{"formula": "amorphous SiO₂ surface with an OH density of 4.1 nm⁻²", "case": "reaction O-H* + HfCp(NMe2)3 → O-Hf(C5H5)(NMe2)2* + HNMe2 (HfCp(NMe2)3 = (cyclopentadienyl)tris(dimethylamido)hafnium) at a full inhibitor layer of acetic acid (bound by AcOH + OH* → C2H3O2* + H2O; 3.4 per nm²), less one molecule per cell,, surface cell area 1.45 nm²", "xc": "r2SCAN+rVV10", "remark": "not checked against measurements; from a constrained structure, not a true saddle; one patch of a glass that a learned potential made; the slab has a lower form", "transition-state level, with the zero of energy at the separated reactants [eV]": -0.47, "surface reaction barrier starting from the adsorbed state [eV]": 0.45, "change in transition-state energy due to the inhibitor (inhibited − uninhibited, most favorable site on each) [eV]": 1.12}
{"formula": "bare W(110)", "case": "reaction Ru(tmm)(CO)3 → Ru(tmm)(CO)2* + CO* (Ru(tmm)(CO)3 = tricarbonyl(trimethylenemethane)ruthenium) at a full inhibitor layer of butylphosphonic acid (bound by BuPO3H2 → PC4H10O3* + ½ H2; 5.4 per nm²), 1.48 nm² cell", "xc": "rev-vdW-DF2//r2SCAN+rVV10", "remark": "not checked against measurements; from a constrained structure, not a true saddle; the inhibitors move aside, over an unknown barrier", "transition-state level, with the zero of energy at the separated reactants [eV]": 8.34, "surface reaction barrier starting from the adsorbed state [eV]": 8.70, "change in transition-state energy due to the inhibitor (inhibited − uninhibited, most favorable site on each) [eV]": 13.26}
{"formula": "clean Cu(111) surface", "case": "reaction [C5H4N]* + Ru(dmbd)(CO)3 → [C5H4N]Ru(dmbd)(CO)2* + CO (Ru(dmbd)(CO)3 = tricarbonyl(2,3-dimethylbutadiene)ruthenium) at a full inhibitor layer of pyridine (bound by pyridine → C5H4N* + ½ H2; 4.7 per nm²), less one molecule per cell,, surface cell area 1.48 nm²", "xc": "rev-vdW-DF2//r2SCAN+rVV10", "remark": "not checked against measurements; from a constrained structure, not a true saddle", "transition-state level, with the zero of energy at the separated reactants [eV]": 3.13, "surface reaction barrier starting from the adsorbed state [eV]": 3.90}
{"formula": "amorphous Al₂O₃ surface with an OH density of 7.2 nm⁻²", "case": "reaction O-H* + MoO2Cl2 → O-MoO2Cl* + HCl at a full inhibitor layer of CF3C2H4SH (bound by CF3C2H4SH + OH* → C3H4SF3* + H2O; 2.7 per nm²), surface cell area 1.11 nm²", "xc": "ωB97M-V//r2SCAN+rVV10", "remark": "not checked against measurements; an unconfirmed saddle; one patch of a glass that a learned potential made; the slab has a lower form", "transition-state level, with the zero of energy at the separated reactants [eV]": -0.01, "surface reaction barrier starting from the adsorbed state [eV]": 1.34}
{"formula": "amorphous HfO2 with 6.7 OH per nm²", "case": "reaction [CH3S]* + Hf(NMe2)4 → NMe2* + [CH3S]Hf(NMe2)3 (Hf(NMe2)4 = tetrakis(dimethylamido)hafnium) at a full inhibitor layer of methanethiol (bound by MeSH + OH* → CH3S* + H2O; 3.3 per nm²), less one molecule per cell,, 1.19 nm² cell", "xc": "ωB97M-V//r2SCAN+rVV10", "remark": "not checked against measurements; from a constrained structure, not a true saddle; one patch of a glass that a learned potential made; the products lie above the transition state", "transition-state level, with the zero of energy at the separated reactants [eV]": -0.80}
{"formula": "clean Ru(0001) surface", "case": "reaction Ru(EtCp)2 → C14H17Ru* + H* (by C-H scission; Ru(EtCp)2 = bis(ethylcyclopentadienyl)ruthenium) at a full inhibitor layer of butanoic acid (bound by nPrCOOH → C4H7O2* + ½ H2; 6.3 per nm²), less one molecule per cell,, surface cell area 1.57 nm²", "xc": "r2SCAN+rVV10", "remark": "not checked against measurements; an unconfirmed saddle; the inhibitors move aside, over an unknown barrier", "transition-state level, with the zero of energy at the separated reactants [eV]": 1.62, "surface reaction barrier starting from the adsorbed state [eV]": 2.14, "change in transition-state energy due to the inhibitor (inhibited − uninhibited, most favorable site on each) [eV]": 3.91}
{"formula": "Si₄₂C₁₀O₆₄ model of amorphous silicon oxycarbide containing 9 at.% carbon and no hydrogen", "case": "reaction Si-O + HF → Si-F + H-O of one molecule with one Si-O bond, one typical bond, r = 1.61 Å, θ(Si–O–Si) = 122°, nearest neighbors of attacked Si: 4 O, of leaving O: 2 Si", "xc": "rev-vdW-DF2 on r2SCAN+rVV10 geometries", "remark": "barely checked against measurements; the glass is a bond-switching model; probably about 0.2 eV too low, to judge by coupled cluster on molecules; the attacked bond doesn't fully break", "ΔE‡ (relative to the separated gas molecule and glass) [eV]": 0.78, "E_act with respect to the molecule's most favorable state next to the bond [eV]": 1.16}
{"formula": "amorphous Si3N4 with 4.3 NH2 and 4.3 NH per nm²", "case": "reaction N-H* + Ru(cymene)(chd) → N-Ru(cymene)(chd·H)* (Ru(cymene)(chd) = (1,3-cyclohexadiene)(p-cymene)ruthenium) at a full inhibitor layer of acetylacetone (enol) (bound by Hacac + NH2* → C5H7O2* + NH3; 3.4 per nm²), less one molecule per cell,, 1.16 nm² cell", "xc": "optB88-vdW//r2SCAN+rVV10", "remark": "not checked against measurements; a higher saddle may lie on the way; a spectator ligand has slipped on or left its metal; from a constrained structure, not a true saddle; its edge-sharing tetrahedra may be unusually reactive; one patch of a glass that a learned potential made; the slab has a lower form", "transition-state level, with the zero of energy at the separated reactants [eV]": 3.62, "change in transition-state energy due to the inhibitor (inhibited − uninhibited, most favorable site on each) [eV]": 3.33}
{"formula": "bare TiN(100)", "case": "reaction Mo(cht)(CO)3 → C10H7MoO3* + H* (by C-H scission, on the surface's metal atoms; Mo(cht)(CO)3 = tricarbonyl(cycloheptatriene)molybdenum) at a full inhibitor layer of butanethiol (bound by BuSH → C4H9S* + ½ H2; 5.6 per nm²), less one molecule per cell,, 1.78 nm² cell", "xc": "rev-vdW-DF2//r2SCAN+rVV10", "remark": "not checked against measurements; from a constrained structure, not a true saddle; the inhibitors move aside, over an unknown barrier; the reference layer relaxed to a lower form", "transition-state level, with the zero of energy at the separated reactants [eV]": 3.04, "surface reaction barrier starting from the adsorbed state [eV]": 3.54, "change in transition-state energy due to the inhibitor (inhibited − uninhibited, most favorable site on each) [eV]": 3.21}
{"formula": "model native oxide of Cu: Cu₂O(100), bridging OH coverage 5.6 per nm²", "case": "reaction Ru(EtCp)2 → C14H17Ru* + H* (by C-H scission; Ru(EtCp)2 = bis(ethylcyclopentadienyl)ruthenium) at a full inhibitor layer of butylphosphonic acid (bound by BuPO3H2 + OH* → PC4H10O3* + H2O; 5.6 per nm²), less one molecule per cell,, surface cell area 1.43 nm²", "xc": "rev-vdW-DF2//r2SCAN+rVV10", "remark": "not checked against measurements; a surface atom is drawn up, over an unknown barrier; from a constrained structure, not a true saddle; the reference layer relaxed to a lower form", "transition-state level, with the zero of energy at the separated reactants [eV]": 2.92, "surface reaction barrier starting from the adsorbed state [eV]": 3.56, "change in transition-state energy due to the inhibitor (inhibited − uninhibited, most favorable site on each) [eV]": 2.22}
{"formula": "hydrogenated amorphous silicon nitride (SiN:H) with 20% H (modelled as Si44N62H26)", "case": "reaction Si-H + HF → Si-F + H2 of one molecule with one Si-H bond, at one 1.49 Å bond picked for a low product, with the attacked Si bonded to 1 H and 3 N, and the leaving H to 1 Si", "xc": "r2SCAN on r2SCAN+rVV10 geometries", "remark": "barely checked against measurements; the glass is a bond-switching model; probably about 0.2 eV too low, to judge by coupled cluster on molecules", "ΔE‡ (relative to the separated gas molecule and glass) [eV]": 1.02, "E_act with respect to the molecule's most favorable state next to the bond [eV]": 1.01}
{"formula": "bare Mo(110)", "case": "reaction Mo(CO)6 → Mo(CO)6* (between the inhibitors) at a full inhibitor layer of pyridine (bound by pyridine → C5H4N* + ½ H2; 4.6 per nm²), less one molecule per cell,, 1.54 nm² cell", "xc": "rev-vdW-DF2//r2SCAN+rVV10", "remark": "not checked against measurements; the top may be a constrained point on the way into the layer", "transition-state level, with the zero of energy at the separated reactants [eV]": -0.10}